single N-for-O substitution in a low-density model of amorphous InGaZnO4 at 4.75 g/cm³, n-type limit (EF at the CBM), chemical potentials set by ½N2 and ½O2, original first shell of the O site: Ga at 1.86 Å, Zn at 1.96, 2.00 and 2.07 Å / DFT-r2SCAN (remark: a learned potential made the glass; not checked against measurements, and a related check on crystals missed; one site in one model; the holes would rather be in the valence band) / formation energy (charge +1) 6.29 eV
CH3C(CH2)CH2 adsorbate on Ru/Si-terminated RuSi(110) in the CsCl structure / r²SCAN+rVV10//rev-vdW-DF2 (remark: the same calculation in rev-vdW-DF2 missed its lab check) / formation energy (against CH4(g) and H2(g)) 3.16 eV
adsorbed RuH2(PF3)3 on Al-terminated RuAl(100) / RPBE//rev-vdW-DF2 (remark: the same calculation in rev-vdW-DF2 missed its lab check) / formation energy (against Ru(s), HF(g), PH3(g) and H2(g)) -5.12 eV
adsorbed H atom on H-precovered Rh(111), precoverage 11.9 × 10¹⁴ cm⁻², lateral cell area: 1.01 nm² / rev-vdW-DF2 (remark: this method missed its lab check on clean surfaces) / formation energy (against H2(g)) -0.47 eV / change in adsorption energy from the clean surface (positive if weaker) 0.05 eV
Cl interstitial in amorphous In-Ga-Zn-O (In:Ga:Zn = 1:2:1), site where it relaxes to chloride at q = -1, with a Cl–Zn bond of 2.30 Å and a Cl–In bond of 2.94 Å, Fermi level at the CBM, referenced to ½Cl2 / DFT-r2SCAN (remark: a learned potential made the glass; not checked against measurements; one site in one model) / formation energy (charge -1) -0.14 eV
substitutional fluorine impurity (F_O) in an amorphous oxide of In and Zn in the atomic ratio 1:5, EF = EC, relative to ½F2 and ½O2, O site bonded in the pristine host to Zn at 1.96, 1.98 and 2.00 Å and In at 2.23 Å / DD-PBE0 (remark: a learned potential made the glass; not checked against measurements; one site in one model) / formation energy (charge +1) -0.65 eV / formation energy (charge -1) 0.95 eV
SiBr2N(CH3)2 bound to the Si-terminated (210) face of HfSi (unit cell with b < c < a) / optB88-vdW//rev-vdW-DF2 (remark: the same calculation in rev-vdW-DF2 missed its lab check; a bond is so stretched that an adsorbate may be little more than its pieces; some starts fell apart, so it may be short-lived) / formation energy (against CH4(g), NH3(g), SiH4(g), HBr(g) and H2(g)) -2.18 eV
O2 as a molecular interstitial in an amorphous oxide with cation composition Ga:Zn = 2:1, void-adjacent site where it sits as triplet O2 in charge state 0, neither O bonded to a metal, EF at the CBM, relative to O2 gas / HISS (remark: a learned potential made the glass; not checked against measurements, and a related check on crystals missed; without dispersion; one site in one model) / formation energy (charge 0) 0.15 eV / formation energy (charge -1) -1.08 eV / formation energy (charge -2) -1.86 eV
interstitial H near the interfaces of the Si(110)/SiO2/HfO2 stack, 2.3 Å into the amorphous HfO2 from interface 3, the second interface of SiO2 with HfO2, bonded to 1 O at charge +1, bonded to 3 Hf at charge -1, Fermi level at the VBM of Si, against H2 molecules / DFT-HSE06 (remark: one site in one model; its depth differs with its charge; not checked against measurements) / formation energy (charge +1) -0.67 eV
a-Ga2O3 with interstitial F, fluoride site at q = -1, F–Ga bond lengths 2.05 and 2.05 Å, Fermi level at the CBM, referenced to ½F2 / HISS (remark: a learned potential made the glass; not checked against measurements; one site in one model) / formation energy (charge -1) -3.87 eV
Mo(111) with adsorbed CH3O / optB88-vdW//rev-vdW-DF2 (remark: the same calculation in rev-vdW-DF2 missed its lab check) / formation energy (against CH4(g), H2O(g) and H2(g)) -0.39 eV
SiIOC(CH3)(CHC(CH3)(O)) surface species on (011)-oriented, Si-terminated IrSi (axes chosen so that b < a < c) / optB88-vdW//rev-vdW-DF2 (remark: the same calculation in rev-vdW-DF2 missed its lab check) / formation energy (against CH4(g), H2O(g), SiH4(g), HI(g) and H2(g)) 0.65 eV
Mo((CH3)3CN)(N(CH3)2)2 adsorbed on Si-terminated hexagonal MoSi2(10-11) / r²SCAN+rVV10//rev-vdW-DF2 (remark: the same calculation in rev-vdW-DF2 missed its lab check) / formation energy (against Mo(s), CH4(g), NH3(g) and H2(g)) 5.53 eV
H_O (one H on an O site) in amorphous In-Ga-Zn oxide with In:Ga:Zn = 3:1:1, site neighbors: 2 × In and 2 × Zn, 5-site mean, Fermi level: CBM, references: ½O2, ½H2 / DFT-HSE06 (remark: a learned potential made the glass; not checked against measurements) / formation energy (charge +1) 2.55 eV
V_O in a-In-Ga-Zn-O (In:Ga:Zn = 2:3:1), site-averaged, EF at the CBM, relative to ½O2 / HSE06 (relaxed in HSE06) (remark: a learned potential made the glass; not checked against measurements) / formation energy (charge +2) 3.49 eV
an O vacancy near the interface of amorphous HfO2 on amorphous In2O3, 4.2 Å into the amorphous In2O3 from interface 2, at a site bonded to 4 In, Fermi level at the VBM of amorphous In2O3, against O2 molecules / HISS (remark: one site in one model; the defect moves or rebonds away from this site; not converged with the cell's size; a lower structure may be missing; not checked against measurements) / formation energy (charge +2) -4.78 eV
H_i near the interface of Al0.25Ga0.75N grown pseudomorphically on GaN(0001), 0.1 Å into the Al0.25Ga0.75N from interface 2, the N face, (000-1), of GaN against Al0.25Ga0.75N, bonded to 1 Ga + 1 N at charge +1, bonded to 1 Al + 2 Ga at charge -1, Fermi level at the VBM of GaN, against H2 molecules / DFT-HSE06 (remark: one site in one model; not checked against measurements) / formation energy (charge 0) 2.98 eV / formation energy (charge -1) 4.88 eV
a Ge vacancy near the interface of pseudomorphic Si0.5Ge0.5 on Si(001), 0.7 Å into the Si0.5Ge0.5 from interface 1, at a site bonded to 1 Ge + 3 Si, Fermi level at the VBM of Si0.5Ge0.5, against Ge / DFT-r2SCAN (remark: one site in one model; a nearby site is lower; a lower state of another sort isn't counted; includes a wider rearrangement of the stack; not checked against measurements) / formation energy (charge 0) 3.11 eV / formation energy (charge -1) 3.29 eV
Ir(111) with adsorbed Ir(C2H4)2 / rev-vdW-DF2 (remark: this method missed its lab check) / formation energy (against Ir(s), CH4(g) and H2(g)) 3.33 eV
single H atom bound to the Al/Ni-terminated NiAl(110) slab already bearing 10.7 O adatoms per nm², lateral cell area: 0.94 nm² / RPBE//rev-vdW-DF2 (remark: the same calculation in rev-vdW-DF2 missed its lab check on clean surfaces; the surface itself rearranges) / formation energy (against H2(g)) -0.24 eV / change in adsorption energy from the clean surface (positive if weaker) -0.06 eV
V_O near the a-HfO2/a-InGa3Zn2O8 interface, a-InGa3Zn2O8 side, 1.7 Å from interface 2, local coordination 2 Ga + 1 In + 1 Zn, Fermi level at the valence band maximum of a-InGa3Zn2O8, O2 molecule reference / HISS (remark: one site in one model; includes a wider rearrangement of the stack; not checked against measurements) / formation energy (charge 0) 4.04 eV
PH on Al-terminated θ-CuAl2(001) / rev-vdW-DF2 (remark: this method missed its lab check) / formation energy (against PH3(g) and H2(g)) -1.21 eV
Al(Me-amd) adsorbed on Ru(0001), Me-amd: N,N'-dimethylacetamidinate / optB88-vdW//rev-vdW-DF2 (remark: the same calculation in rev-vdW-DF2 missed its lab check) / formation energy (against Al(s), CH4(g), NH3(g) and H2(g)) 1.36 eV
CH3C(O)CHC(CH2)O adsorbed on the (010) surface of NiSi with mixed Ni/Si termination (lattice parameters b < a < c) / RPBE//rev-vdW-DF2 (remark: the same calculation in rev-vdW-DF2 missed its lab check) / formation energy (against CH4(g), H2O(g) and H2(g)) 5.32 eV
O interstitial in amorphous In-Ga-Zn-O (In:Ga:Zn = 2:1:3), site-averaged, EF at the CBM, relative to ½O2 / HISS (remark: a learned potential made the glass; not checked against measurements, and a related check on crystals missed) / formation energy (charge 0) 0.63 eV / formation energy (charge -2) -1.59 eV
interstitial O near the interface of amorphous SiO2 on amorphous InGaZnO4, 1.1 Å into the amorphous InGaZnO4 from interface 2, bonded to 3 In at charge +2, bonded to 1 Ga + 2 Zn at charge -2, Fermi level at the VBM of amorphous InGaZnO4, against O2 molecules / HISS (remark: one site in one model; not checked against measurements) / formation energy (charge -1) 3.36 eV
NH adsorbed on Ni-terminated δ-Ni2Si(100) (axes b < a < c) / RPBE//rev-vdW-DF2 (remark: the same calculation in rev-vdW-DF2 missed its lab check) / formation energy (against NH3(g) and H2(g)) 0.51 eV
OCHNCH(O)CO adsorbed on Cu(111) / optB88-vdW//rev-vdW-DF2 (remark: the same calculation in rev-vdW-DF2 missed its lab check; some starts fell apart, so it may be short-lived) / formation energy (against H2O(g), CH4(g), NH3(g) and H2(g)) 5.74 eV
Ti(N(CH3)2) adsorbed on Si/Ti-terminated C54-TiSi2(131) (axes a < b < c) / optB88-vdW//rev-vdW-DF2 (remark: the same calculation in rev-vdW-DF2 missed its lab check) / formation energy (against Ti(s), CH4(g), NH3(g) and H2(g)) 0.21 eV
SiH2 adsorbed on Si-terminated TiSi(210) (axes b < c < a) / r²SCAN+rVV10//rev-vdW-DF2 (remark: the same calculation in rev-vdW-DF2 missed its lab check) / formation energy (against SiH4(g) and H2(g)) -0.62 eV
an O vacancy near the interface of amorphous HfO2 on monolayer MoS2, 3.1 Å into the amorphous HfO2 from interface 1, at a site bonded to 3 Hf, Fermi level at the VBM of monolayer MoS2, against O2 molecules / r²SCAN+rVV10 (remark: one site in one model; not checked against measurements) / formation energy (charge +1) 3.86 eV
CH2NH2 adsorbed on Co(0001) / r²SCAN+rVV10//rev-vdW-DF2 (remark: the same calculation in rev-vdW-DF2 missed its lab check) / formation energy (against CH4(g), NH3(g) and H2(g)) 0.68 eV